Computed values

Formula & Case & Method & Remark & Result \\
\hline
reaction CH3COOH + Si(OH)3(OSi(OH)3) → Si(OH)3(OC(O)(CH3)) + Si(OH)4 in aqueous solution & undissociated molecules at 1 mol/L in pure water, no explicit solvent & LC-ωPBE-D3(BJ)/SMD//B3LYP-D4 & checked against only a few measurements & ΔG_rxn at 25 °C 25.9 kJ/mol \\
cyclo[C(C(C)(CH2))CHCHC(CH2)CHCH](ads) → cyclo[C(C(C)(CH))CHCHC(CH2)CHCH](ads) + H(ads) on Ru(0001) & - & harmonic transition-state theory on r2SCAN+rVV10//rev-vdW-DF2 & the same calculation in rev-vdW-DF2 missed its lab check on barriers & log10 of the forward rate constant in s⁻¹ at 200 °C 7.6; log10 of the forward rate constant in s⁻¹ at 300 °C 8.6; log10 of the forward rate constant in s⁻¹ at 400 °C 9.3; log10 of the reverse rate constant in s⁻¹ at 300 °C, per site at unit coverages 7.8 \\
[Mo(OH)(H2O)5]²⁺ complex in water & octahedral, quartet & B3LYP-D4/C-PCM with 12 explicit outer waters & - & mean Mo–O(hydroxido) bond length 2.063 Å; mean Mo–O(aqua) distance 2.159 Å; average number of hydrogen bonds donated to outer-sphere water molecules 10.3; average hydrogen-bond number ⟨N_HB⟩ (donor: outer waters, acceptor: solute) 4.3 \\
gaseous RuClBr⁺ & quartet, cation of: bromochlororuthenium & ωB97X-D3(BJ) & - & zero-point vibrational energy 0.058 eV \\